Calculations on Cu at the Σ11 (113)[1-10] symmetric tilt grain boundary in fcc Rh (most stable site, one solute atom per 0.84 nm²) with r2SCAN yield a nearest Rh neighbour distance from the Cu solute of 2.51 Å, a Bader charge of the Cu solute of 0.23 e and a Cu solute Voronoi volume of 13.9 Å^3.